DFT results

hybrid DFT (HSE06) predicts that Ag2BeSnTe4 [I-4] has a calculated E_g (direct) of 1.19 eV.
hybrid DFT (HSE06) predicts that Ga3SiCN3 [Pm] has a calculated E_g (direct) of 3.85 eV.